Calculated properties

compound  space group  method  G_VRH [GPa]  modulus of elasticity (Hill average) [GPa]  maximum zone-centre vibrational frequency of the computational cell [cm^-1]  energy relative to the Pmmn ordering [meV atom⁻¹]  VRH Poisson's ratio  aggregate compressional wave velocity VP [km s⁻¹]
PtInSn  P4/mmm  PET-OMat-S (machine-learned potential)  21.66  60.07  157.0  6.059  0.386  3.362